{"formula": "Sr4Ag3Ga", "sg": "Pmm2", "xc": "DFT (r2SCAN)", "closest Ag–Ga contact distance [Å]": 2.79, "d_NN(Ag–Ag) [Å]": 2.87, "closest Sr–Ag contact distance [Å]": 3.23, "closest Sr–Ga contact distance [Å]": 3.27}